Calculated properties

Hg2MoO4·H2O (space group C2/c, No. 15), no spin; r2SCAN+rVV10; density ρ: 6.48 g/cm3; atomisation energy per atom: 3.90 eV per atom
zinc blende HgSe (space group F-43m, No. 216); PBEsol; density ρ: 8.05 g/cm3; density of states at the Fermi level: 0.01 per eV per atom [experiment: density = 8.25 g/cm³ (300 K)]
CaAuCd2 (space group Cmcm, No. 63); r2SCAN; density ρ: 8.26 g/cm3; energy relative to competing phases: -11 meV/atom; atomisation energy per atom: 2.44 eV per atom; density of states at the Fermi level: 0.40 per eV per atom
Cs2Hg2BiSb (space group Pmm2); r2SCAN+rVV10; density ρ: 6.79 g/cm3; energy relative to competing phases: 5 meV/atom; atomisation energy per atom: 1.84 eV per atom; density of states at the Fermi level: 0.05 per eV per atom
YTiGe (space group P4/nmm, No. 129); r2SCAN; density ρ: 5.50 g/cm3; energy relative to competing phases: -51 meV/atom; atomisation energy per atom: 5.04 eV per atom; density of states at the Fermi level: 0.37 per eV per atom
AuScGe2Se4 (space group I4/mmm, No. 139); r2SCAN+rVV10; density ρ: 6.73 g/cm3; energy relative to competing phases: 178 meV/atom; atomisation energy per atom: 3.96 eV per atom; density of states at the Fermi level: 0.16 per eV per atom
LiSc2Ir (space group P4/mmm, No. 123); r2SCAN; density ρ: 6.90 g/cm3; atomisation energy per atom: 4.75 eV per atom; density of states at the Fermi level: 0.636 per eV per atom
Sc3AlN (space group Pm-3m, No. 221); r2SCAN; density ρ: 3.42 g/cm3; energy relative to competing phases: -80 meV/atom; atomisation energy per atom: 5.29 eV per atom; density of states at the Fermi level: 0.48 per eV per atom
Sr2Mg2Hg (space group I4/mmm, No. 139); r2SCAN; density ρ: 4.47 g/cm3; energy relative to competing phases: 49 meV/atom; atomisation energy per atom: 1.75 eV per atom; density of states at the Fermi level: 0.62 per eV per atom
TaNiGe (space group Pnma, No. 62); r2SCAN; density ρ: 12.37 g/cm3; energy relative to competing phases: -77 meV/atom; atomisation energy per atom: 5.95 eV per atom; density of states at the Fermi level: 0.45 per eV per atom
Bi2S3 (space group P-3m1, No. 164); r2SCAN+rVV10; density ρ: 6.44 g/cm3; energy relative to competing phases: 35 meV/atom; atomisation energy per atom: 3.28 eV per atom [experiment: Bi2S3 (Pnma): density = 6.73 g/cm³, cohesive energy = 2.89 eV per atom (heats of formation)]
ilmenite-type MgSnO3; vdW-DF3-opt2; density ρ: 5.54 g/cm3; energy relative to competing phases: 3 meV/atom
ScZrTc (space group P4/mmm, No. 123); r2SCAN+rVV10; density ρ: 6.62 g/cm3; atomisation energy per atom: 5.80 eV per atom; density of states at the Fermi level: 0.957 per eV per atom
SrY2Te3Se3 (space group Pmmn); r2SCAN+rVV10; density ρ: 5.98 g/cm3; energy relative to competing phases: 69 meV/atom; atomisation energy per atom: 4.53 eV per atom; density of states at the Fermi level: 0.14 per eV per atom
LaNiAsN (space group P-6m2); r2SCAN; density ρ: 7.36 g/cm3; atomisation energy per atom: 4.81 eV per atom; density of states at the Fermi level: 0.855 per eV per atom
CsB(OH)4·2H2O (space group C2); r2SCAN; density ρ: 2.67 g/cm3; energy relative to competing phases: -13 meV/atom; atomisation energy per atom: 4.09 eV per atom [experiment: CsB(OH)4(H2O)2 (α, I-4): density = 2.51 g/cm³]
Ca5P8 (space group C2/m); r2SCAN+rVV10; density ρ: 2.57 g/cm3; energy relative to competing phases: -41 meV/atom; atomisation energy per atom: 4.12 eV per atom
NaCu2S2 (space group Pnnm, No. 58); rev-vdW-DF2; density ρ: 3.90 g/cm3; energy relative to competing phases: 46 meV/atom; density of states at the Fermi level: 0.47 per eV per atom
Ba7PbCl16 (space group Pm); r2SCAN+rVV10; density ρ: 4.21 g/cm3; energy relative to competing phases: 2 meV/atom; atomisation energy per atom: 4.48 eV per atom
KZnPS4 (space group I222, No. 23); r2SCAN+rVV10; density ρ: 2.53 g/cm3; atomisation energy per atom: 3.48 eV per atom
BaCu2 (space group I4_1/amd, No. 141); r2SCAN; density ρ: 5.99 g/cm3; energy relative to competing phases: 44 meV/atom; atomisation energy per atom: 3.26 eV per atom; density of states at the Fermi level: 0.46 per eV per atom
BaTc2As2 (space group I4/mmm, No. 139); r2SCAN; density ρ: 7.30 g/cm3; energy relative to competing phases: 81 meV/atom; atomisation energy per atom: 4.69 eV per atom; density of states at the Fermi level: 0.51 per eV per atom
KSn(OH)3 (space group R3, No. 146); r2SCAN+rVV10; density ρ: 2.50 g/cm3; energy relative to competing phases: 125 meV/atom; atomisation energy per atom: 3.77 eV per atom
Li3NiH (space group Pm-3m, No. 221); r2SCAN; density ρ: 2.39 g/cm3; energy relative to competing phases: 237 meV/atom; atomisation energy per atom: 2.29 eV per atom; density of states at the Fermi level: 0.28 per eV per atom
RbBiCl2F2 (space group Cmcm, No. 63); r2SCAN+rVV10; density ρ: 4.92 g/cm3; atomisation energy per atom: 3.53 eV per atom
paraelectric SbSI (space group Pnma, No. 62); r2SCAN+D4; density ρ: 5.08 g/cm3; energy relative to competing phases: -33 meV/atom [experiment: density = 5.33 g/cm³ (308 K, X-ray)]
KLiBe5F12 (space group P2_1, No. 4); r2SCAN+rVV10; density ρ: 1.94 g/cm3; atomisation energy per atom: 5.15 eV per atom
In2TeSe2 (space group R-3m, No. 166); r2SCAN+rVV10; density ρ: 6.31 g/cm3; energy relative to competing phases: 46 meV/atom; atomisation energy per atom: 3.18 eV per atom; density of states at the Fermi level: 0.17 per eV per atom
GeMoAsTe2 (space group P-3m1, No. 164); rev-vdW-DF2; density ρ: 6.61 g/cm3; energy relative to competing phases: 72 meV/atom
K4AlGe (space group P4/nmm); r2SCAN; density ρ: 1.39 g/cm3; energy relative to competing phases: 33 meV/atom; density of states at the Fermi level: 0.49 per eV per atom
Ca4Pd7Ge6 (space group I4/mmm); r2SCAN; density ρ: 6.81 g/cm3; energy relative to competing phases: 52 meV/atom; atomisation energy per atom: 4.27 eV per atom; density of states at the Fermi level: 0.51 per eV per atom
Lu4Nb3VO16 (space group C2, No. 5); r2SCAN+rVV10; density ρ: 7.64 g/cm3; energy relative to competing phases: 10 meV/atom; atomisation energy per atom: 7.14 eV per atom